Task: estimate the PBEsol ΔSCF on r2SCAN+rVV10 geometries result for a surface Al atom (bonded to 4 O, and to P of the adsorbate; 1.2 Å below the adsorbate-free surface's top heavy atom) beside intact adsorbed PH3 on bare a-Al2O3 (surface concentration Γ = 0.90 nm⁻²) (remark: its lab check passed, but had no case like this; one small patch, and a learned potential made the glass).
Answer: binding energy offset of the aluminum 2p3/2 photoemission peak from the substrate's own peak 0.22 eV